formula & space group & theory & remark & total magnetic moment per atom [μB per atom] \\
\hline
Pb$_3$Se$_4$ & P2 & r²SCAN+rVV10 & - & 0.0 \\
elpasolite Cs2NaBiBr6 & - & HSEsol & - & 0.0 \\
Cs$_2$ZnSb$_2$Te$_5$ & P2$_1$/m & HSEsol & - & 0.0 \\
CaSn2Se4F2 & C2/m & DFT (r2SCAN) & - & 0.0 \\
Sr$_6$Ni$_3$O$_{10}$ & Immm & DFT (r2SCAN) & the magnetic order is undecided & 0.1 \\
BiAs (bismuth arsenide) & Fm$\bar{3}$m & r²SCAN+rVV10 & - & 0.0 \\
Mn$_2$SnSiO$_6$ & Cmmm & r²SCAN+U+rVV10 & - & 0.0 \\
Nb$_2$MoZn$_6$ & Cmmm & DFT (r2SCAN) & - & 0.0 \\
LaTi$_4$Pd$_2$ & Cmmm & DFT (r2SCAN) & - & 0.0 \\
Co$_4$Ni$_2$Cu$_{11}$ & R$\bar{3}$m & DFT (r2SCAN) & the magnetic order is undecided & 0.5 \\
Pb$_4$Fe$_3$ScO$_4$(BO$_3$)$_4$ & P2$_1$/c & r²SCAN+U+rVV10 & - & 0.2 \\
As2TeS2 & Cc & optB86b-vdW & - & 0.0 \\